First-principles data

Calculations on Ba$_{3}$HfSn$_{2}$O$_{9}$ [Cmmm, no. 65] with MACE-MPA-0 (machine-learned potential) yield a lowest optical-branch frequency at the BZ center (negative for an imaginary mode) of 77.27 cm-1.
With GFN1-xTB (tight binding), we obtain for MoSSe [P6$_{3}$mc, no. 186] (remark: doubtful: it relaxed to a cell whose proportions differ from the given one's by over 8%) a lowest optical-branch frequency at the BZ center (negative for an imaginary mode) of 17.70 cm-1.
With PET-OMat-S (machine-learned potential), we obtain for ordered CdS$_{0.5}$Se$_{0.5}$ [P-4m2, no. 115] (uniaxial strain ∥ [100]: +2%) a lowest optical-branch frequency at the BZ center (negative for an imaginary mode) of 49.18 cm-1.
Calculations on B27 titanium monosilicide (uniaxial strain ∥ [001]: +3%, transverse dimensions constant) with PET-OMat-S (machine-learned potential) yield a lowest optical-branch frequency at the BZ center (negative for an imaginary mode) of 154.2 cm-1.
With MACE-MPA-0 (machine-learned potential), we obtain for In$_{2}$AlAs$_{3}$ [I-4m2, no. 119] (uniaxial strain ∥ [110]: -3%, transverse dimensions constant) a lowest optical-branch frequency at the BZ center (negative for an imaginary mode) of 53.18 cm-1.
With Stillinger-Weber (force field), we obtain for ordered ZnS$_{0.5}$Se$_{0.5}$ [P-4m2, no. 115] (uniaxial strain ∥ [100]: -0.5%) a lowest optical-branch frequency at the BZ center (negative for an imaginary mode) of 138.3 cm-1.
Calculations on Zr$_{2}$TaMoC$_{4}$ [C2/m, no. 12] with PET-OMat-S (machine-learned potential) yield a lowest optical-branch frequency at the BZ center (negative for an imaginary mode) of 115.8 cm-1.
Calculations on β-quartz silica with Tersoff (force field) yield a lowest optical-branch frequency at the BZ center (negative for an imaginary mode) of -116.0 cm-1.